amorphous SiO2 with 4.1 OH per nm², reaction O-H* + O-Ti(C5Me5)(OMe)2* → (O)2Ti(C5Me5)(OMe)* + MeOH (later ligand exchange; following O-H* + Ti(C5Me5)(OMe)3 → O-Ti(C5Me5)(OMe)2* + MeOH; the grafted Ti is bonded to one O of the surface), 1.45 nm² cell by r2SCAN+rVV10 (remark: one patch of a glass that a learned potential made) → calculated thin-slab band gap including surface states before the reaction 3.35 eV, calculated band gap of the thin slab at the transition state (surface states included) 2.92 eV